1. Hf2NiC [Cmcm], (001) surface, 5.1 Å film: BLYP DOS within ~0.2 eV of E_F 0.721 states/eV per atom